Calculated properties

monoclinic Au8 In2 Y1 (C2/m) | r²SCAN | Fermi-level density of states 0.30 per eV per atom
rhombohedral Al1 Cu1 Sr2 Zn6 (R-3m) | r²SCAN | Fermi-level density of states 0.47 per eV per atom
V2Ni6Rh (C2/m) | r²SCAN | Fermi-level density of states 1.00 per eV per atom
Y4ZrSb5 (I4/mmm) | r2SCAN+rVV10 | Fermi-level density of states 0.25 per eV per atom
tetragonal Mg7 Sn1 (I4/mmm) | r²SCAN | Fermi-level density of states 0.37 per eV per atom
orthorhombic Bi2 In1 O5 (Pnma) | r²SCAN | Fermi-level density of states 0.18 per eV per atom
tetragonal Ru3 Ta2 Zn1 (P4/mmm) | r²SCAN | Fermi-level density of states 0.27 per eV per atom
monoclinic Ba1 Ge2 Ru1 (P2_1/m) | r²SCAN | Fermi-level density of states 0.51 per eV per atom
cubic Cr1 Ni4 Zr1 (F-43m) | r²SCAN | Fermi-level density of states 0.67 per eV per atom
cubic Cr1 Mn2 V1 (Fm-3m) | r²SCAN | Fermi-level density of states 0.29 per eV per atom
trigonal N1 Np2 (P-3m1) | r²SCAN | Fermi-level density of states 1.06 per eV per atom
tetragonal Fe1 Hf1 Ru1 Ti1 (P4mm) | r²SCAN | Fermi-level density of states 0.28 per eV per atom
rhombohedral Bi1 La5 Sb4 (R-3m) | r2SCAN+rVV10 | Fermi-level density of states 0.076 per eV per atom
tetragonal Al8 Co1 Hf2 (P4/mmm) | r²SCAN | Fermi-level density of states 0.29 per eV per atom
monoclinic S4 Sb1 Ti1 (P2/m) | r2SCAN+rVV10 | Fermi-level density of states 0.39 per eV per atom
TaRh6Sn (P4/mmm) | r²SCAN | Fermi-level density of states 0.52 per eV per atom
hexagonal Zr (P6_3/mmc) | r²SCAN | Fermi-level density of states 1.35 per eV per atom
tetragonal Mo1 Rh3 V2 (P4/mmm) | r²SCAN | Fermi-level density of states 0.91 per eV per atom
tetragonal Ba1 In1 Y1 (P4/nmm) | r²SCAN | Fermi-level density of states 0.23 per eV per atom
cubic Cu1 Mn2 Te4 (Fd-3m) | r2SCAN+rVV10 | Fermi-level density of states 0.39 per eV per atom
orthorhombic Co1 Ni2 Zn3 (Cmmm) | r²SCAN | Fermi-level density of states 0.32 per eV per atom
Nb3CrRu2 (Cmmm) | r²SCAN | Fermi-level density of states 0.48 per eV per atom
YNiBi (P63mc) | r²SCAN | Fermi-level density of states 0.084 per eV per atom
orthorhombic Al1 Rh1 Ru1 Y2 (Imm2) | r²SCAN | Fermi-level density of states 0.51 per eV per atom
trigonal Ag5 Hg1 O6 Sb1 (P-31c) | r²SCAN | Fermi-level density of states 0.029 per eV per atom
monoclinic Ca3 In7 Ir4 (C2/m) | r²SCAN | Fermi-level density of states 0.45 per eV per atom
NiPdRhS4 (Imma) | r²SCAN | Fermi-level density of states 0.47 per eV per atom
orthorhombic Au1 La2 Rh2 Si3 (Amm2) | r²SCAN | Fermi-level density of states 0.52 per eV per atom
Pt2Ge3 (P21/m) | r²SCAN | Fermi-level density of states 0.33 per eV per atom
SrAgMnTe3 (P21/m) | r2SCAN+rVV10 | Fermi-level density of states 0.47 per eV per atom
rhombohedral Co1 Pd2 Sc4 (R-3m) | r²SCAN | Fermi-level density of states 0.49 per eV per atom
Y6PdAl (I4/mmm) | r²SCAN | Fermi-level density of states 0.73 per eV per atom